DFT results

formula, symmetry, theory, cell volume per atom [Å3/atom]
ZrHfS₄, P4̄m2, PBEsol, 19.8